1. LiGdS2 (R-3m): r2SCAN+SOC magnetic anisotropy constant 0.012 MJ/m³, magnetic anisotropy energy 0.0061 meV per magnetic atom
2. rhombohedral Y₂CoAl₃ (R3̄m): r2SCAN+SOC magnetic anisotropy constant 0.012 MJ/m³, magnetic anisotropy energy 0.0082 meV per magnetic atom